iron indium oxide (FeInO$_3$) (R32) by MACE-MPA-0 (machine-learned potential) (remark: not the ground state) => elastic constant C44 63.83 GPa
C3 Ge2 Pb1 (P3m1) by MACE-MPA-0 (machine-learned potential) (remark: doubtful: it relaxed to a cell whose proportions differ from the given one's by over 8%) => elastic constant C44 27.00 GPa, Poisson's ratio (Hill average) 0.281, longitudinal speed of sound in a polycrystal 4.311 km/s, transverse speed of sound in a polycrystal 2.381 km/s, elastic Debye temperature 321.0 K
scandium copper zinc silicide (Sc$_2$CuZnSi$_4$) (P$\bar{4}$m2) by PET-OMAD-S (machine-learned potential) => elastic constant C44 85.17 GPa
ordered AlP$_{0.25}$As$_{0.25}$Sb$_{0.5}$ (P3m1) by PET-MAD-S 1.6 (machine-learned potential) => elastic constant C44 28.71 GPa, Poisson's ratio (Hill average) 0.268, Vickers hardness (empirical estimate) 5.062 GPa, longitudinal speed of sound in a polycrystal 5.324 km/s, transverse speed of sound in a polycrystal 3.000 km/s, elastic Debye temperature 337.6 K
ordered Ba$_{0.5}$Sr$_{0.5}$ZrO$_3$ (P4/mmm) by rigid-ion Morse (force field) => elastic constant C44 75.59 GPa, Poisson's ratio (Hill average) 0.263, longitudinal speed of sound in a polycrystal 7.429 km/s, transverse speed of sound in a polycrystal 4.212 km/s, elastic Debye temperature 570.8 K
FeCoPd intermetallic (P3m1) by EAM (force field) => elastic constant C44 47.02 GPa, Poisson's ratio (Hill average) 0.356, longitudinal speed of sound in a polycrystal 4.943 km/s, transverse speed of sound in a polycrystal 2.339 km/s, elastic Debye temperature 335.9 K
lanthanum iron cobalt silicide (La$_2$FeCoSi$_2$) (P$\bar{4}$m2) by PET-OMat-S (machine-learned potential) => elastic constant C44 29.58 GPa
ordered Ga$_{0.5}$Al$_{0.5}$Sb (P3m1) by DFT-PBE => elastic constant C44 22.27 GPa, Poisson's ratio (Hill average) 0.249, Vickers hardness (empirical estimate) 4.276 GPa, longitudinal speed of sound in a polycrystal 4.267 km/s, transverse speed of sound in a polycrystal 2.468 km/s, elastic Debye temperature 261.4 K [experiment: Ga0.5Al0.5Sb (alloy, F-43m): Knoop hardness = 335 kgf/mm² (polycrystal)]